Computed values

Calculations on LaSO in Cmce with PBEsol+D3(BJ) (remark: doubtful: it includes the strain energy of another functional's geometry) yield a ΔHf of -2.81 eV per atom.
With DFT (PBEsol), we obtain for monoclinic InAlGa2O6 in #8 a harmonic mean of the directional hole effective masses of 2.843 mₑ and a mixing energy relative to InGa3O6 and InAl3O6 in the Cm structure of -0.675 meV/atom.